Calculated properties

gaseous AsH2(NiPr2), name: (diisopropylamino)arsine; ωB97X-D3(BJ); charge on the As atom from Hirshfeld population analysis (HPA): 0.16 e; lowest net charge from Hirshfeld population analysis on any single-atom H ligand of the central As: -0.04 e; highest Hirshfeld charge on a terminal H atom bonded to the central As: -0.03 e; q_Hirsh(NiPr₂): -0.09 e